{"compound": "CH₃CH₂OH* decomposition to CH₃CHOH* and H* on the (111) face of iridium carrying 3.1 acetylacetonate groups per square nanometer", "system": "1.61 nm² cell, acac: acetylacetonate", "method": "optB88-vdW//rev-vdW-DF2", "remark": "the same calculation in rev-vdW-DF2 missed its lab check on clean surfaces' barriers; the layer has a lower arrangement that the search missed; the search may have missed a lower arrangement of the layer; the clean surface's cell may differ in width", "transition-state energy relative to that on the clean surface, both referenced to the gas phase [eV]": 0.60}
{"compound": "reaction Ru(C2H5)Cp(CO)2* → Ru(C2H4)Cp(CO)2* + H* on Ru(10-15) precovered with 11.8 H per nm²", "system": "simulation cell of 1.69 nm² in the surface plane", "method": "rev-vdW-DF2", "remark": "this method missed its lab check on clean surfaces' barriers; the barrier may be too high, as the path starts above the reactants' lowest state; it binds differently on the clean surface", "transition-state energy relative to that on the clean surface, both referenced to the gas phase [eV]": 1.56}
{"compound": "reaction (CH3)2NNH2* → N(CH3)2* + NH2* on Rh(111) precovered with 2.5 Me-amd per nm²", "system": "1.57 nm² cell, Me-amd: N,N'-dimethylacetamidinate", "method": "rev-vdW-DF2", "remark": "this method missed its lab check on clean surfaces' barriers; the clean surface's cell may differ in width", "transition-state energy relative to that on the clean surface, both referenced to the gas phase [eV]": 0.69}